At the r2SCAN level, Sr₂SmCu₂GaO₇ (space group Ima2) shows a minimum gallium–oxygen bond distance d_min of 1.83 Å, a minimum copper–oxygen bond distance d_min of 1.93 Å, a minimum samarium–oxygen bond distance d_min of 2.42 Å and a minimum strontium–oxygen bond distance d_min of 2.46 Å.